Compound	Case	Theory	Remark	Depth of the projectile (at 1 fs) [Å]	Depth of the projectile (at 6 fs) [Å]	Depth of the projectile (at 11 fs) [Å]	Depth of the projectile (at 16.4 fs) [Å]	Depth of the projectile (at 21.8 fs) [Å]	Depth of the projectile (at 27.8 fs) [Å]
F-modified Si(100) (13.5 F nm⁻² added to the bare p(2×2) buckled-dimer reconstruction)	one impact of a neutral 35 eV Ar atom, along the surface normal, aiming point 0.1 Å from the uppermost Si atom, trajectory missing F 0.8 Å above the top by 1.30 Å and F 0.6 Å above the top by 1.50 Å, 0 K slab, depth d > 0 below the host's highest atom, d < 0 above it	r2SCAN molecular dynamics	one trajectory, not a mean	-3.75	-3.10	-2.45	-1.81	-1.33	-1.19